DFT results

compound & symmetry & system & method & remark & electron effective mass [m0] \\
\hline
GaB$_4$P$_5$ & Cm, No. 8 & - & GFN1-xTB (tight binding) & doubtful & 0.50 \\
SnGe3Se2S2 & Pm & +3% biaxial strain in the (001) plane & rev-vdW-DF2 & - & 0.29 \\
ScHf$_2$TaO$_8$ & I-4, No. 82 & - & r2SCAN meta-GGA & - & 1.77 \\
Ni$_4$SiGeO$_8$ & F-43m, No. 216 & - & DFT (PBE) & - & 0.81 \\
SrCd$_4$S$_5$ & R-3m, No. 166 & pressurized to 3 GPa & DFT (PBEsol) & - & 0.26 \\
Ti$_4$PdPt$_3$Sn$_4$ & P-43m, No. 215 & sheared by +4.5% between the [110] and [001] axes & DFT (PBEsol) & - & 1.44 \\
GeHfO4 & F-43m & - & r2SCAN meta-GGA & - & 0.71 \\
ferroelectric LiTaO3 & R3c & +2.4% biaxial strain in the (11-20) plane, other dimensions held & vdW-DF-cx & - & 0.81 \\
YSc$_2$AlN$_4$ & C2, No. 5 & - & DFT (PBEsol) & doubtful: the gap is so narrow that the bands may be inverted & 0.26 \\
CaYbMg$_4$Bi$_4$ & C2/m, No. 12 & fixed SrYbMg$_4$Bi$_4$ cell & DFT (PBEsol) & - & 0.03 \\
Zn$_7$S$_4$Se$_3$ & R3m, No. 160 & - & r2SCAN meta-GGA & - & 0.17 \\
Sr2HfTiO6 & I4/m & - & r2SCAN+rVV10 & doubtful & 0.83 \\
Ti$_3$GeO$_8$ & P3m1, No. 156 & +2% biaxial strain parallel to (11-20), zero out-of-plane strain & GFN1-xTB (tight binding) & doubtful & 2.36 \\
TiWO$_5$ & I4mm, No. 107 & - & DFT (PBE) & doubtful & 0.37 \\
K$_2$AgNbS$_4$ & Fddd, No. 70 & - & r2SCAN meta-GGA & doubtful & 1.73 \\
PbFCl-type SrFCl & - & - & GLLB-SC & - & 0.58 \\